DFT results

Mn3MoN4 (space group I-43m, cubic) by DFT (r2SCAN) => E_f -0.52 eV/atom